## Ca/Nb co-substituted wurtzite GaN with cation-site fractions of 4.17% Ca and 2.08% Nb, 0 GPa, Ga45Ca2NbN48 quasirandom supercell, single configuration
DFT-HSE06 results
remark: not checked against measurements
static dielectric constant perpendicular to c at fixed strain: 9.73
c-axis static dielectric constant, strain-clamped: 10.95